Simulation summary

| compound | space group | case | functional | result | expt. |
|---|---|---|---|---|---|
| In2AlP2Sb | Imm2 | - | LDA | calculated widest gap near the Fermi level 0.320 eV; calculated gap between filled and empty levels 0.320 eV | - |
| NaCl | - | neutral missing Cl atom (v_Cl), supercell size: 32 atoms | HSE06@PBE | calculated widest gap near the Fermi level 4.753 eV; calculated gap between filled and empty levels 0.848 eV; net spin moment of the cell 1 μB; largest spin moment on one atom 0.014 μB | undoped NaCl (Fm-3m): band gap 9.0 eV (approximate value) |
| Zn2SnGeO6 | R3 | Sb incorporated on the Ge sublattice (Sb_Ge), on 1 of 4 sublattice sites | PBEsol | calculated widest gap near the Fermi level 0.790 eV; calculated gap between filled and empty levels 0.000 eV | - |
| BaCaF2Cl2 | P4mm | O incorporated on the F sublattice (O_F), on 1 of 8 sublattice sites | LDA | calculated widest gap near the Fermi level 3.919 eV; calculated gap between filled and empty levels 0.190 eV | - |